First-principles data

At the PBEsol level, SiGe7 (I-42m) shows a calculated bandgap of 0.15 eV.